1. a-In-Zn-O (cation ratio In:Zn = 1:2), Zn atom (bonded to 4 O; to 5 O without the defect; 2.59 Å from the defect) at interstitial H (charge -1; as a hydroxyl; nearest metals Zn at 2.5 Å, Zn at 2.6 Å, Zn at 2.7 Å, Zn at 2.8 Å and Zn at 2.9 Å): LAK on r2SCAN geometries (remark: such values missed their lab check; a learned potential made the glass; it may ionize in a larger cell; metals trap two of the electrons, and in HSE06 such forms are almost never as stable as charge +1; includes a lasting rearrangement of the glass) QCC C_Q for Zn-67 22.6 MHz
2. luzonite Ga3AlAs4 [P-43m], interstitial Si, an ordered alloy: DD-RSH-CAM (remark: a charge may not be stable; a lower state may be missing; the guest may have taken a host atom's site; this method missed its lab check) trap level Et − Ev (4+/2+) 0.14 eV, trap depth Ec − Et (4+/2+) 1.76 eV